Computed values

| formula | space group | case | functional | remark | result |
|---|---|---|---|---|---|
| C$_{14}$H$_{12}$N$_{2}$O$_{4}$ | P$\bar{1}$, #2 | (001) biaxial strain, ε = -0.8% | DD-RSH-CAM | - | calculated band gap 5.80 eV |
| CuNiO$_{2}$ | Pmmm, #47 | +1% [010] uniaxial strain | PBEsol | - | density of states within about 0.4 eV of the Fermi level 0.555 states/eV per atom; energy relative to the unstrained cell 0.541 meV/atom; uniaxial stress, positive in tension 1.759 GPa |
| ordered Sn$_{0.6}$Si$_{0.4}$ | R$\bar{3}$m, #166 | - | r2SCAN | - | density of states within about 0.2 eV of the Fermi level 0.029 states/eV per atom |
| Lu3In3Se2S4 | P1 | - | SOGGA | - | hole mass (harmonic mean over directions) 0.327 m_e |
| CSe$_{2}$ | P4$_{2}$/mnm, #136 | - | vdW-DF-cx | doubtful | mean electron mass 1.13 electron masses |
| Sr$_{2}$Te$_{3}$ | P$\bar{1}$, #2 | - | PBEsol | without LO-TO splitting | top optical phonon 135 cm⁻¹ |
| AlSiO$_{3}$ | P$\bar{3}$1m, #162 | -1% [1$\bar{1}$00] uniaxial strain | PBEsol | - | hole mass (harmonic mean over directions) 0.815 m_e; energy relative to the unstrained cell 1.061 meV/atom; uniaxial stress, positive in tension -3.161 GPa |
| LiAgAl$_{2}$Sn$_{2}$Se$_{8}$ | Imm2, #44 | +1% [001] uniaxial strain | r2SCAN | - | lattice constant a 7.618 Å; lattice constant b 7.881 Å; lattice constant c 11.05 Å; density 5.194 g/cm³; mean distance to the nearest neighbour 2.583 Å; shortest distance from Ag to its first shell of neighbours 2.554 Å |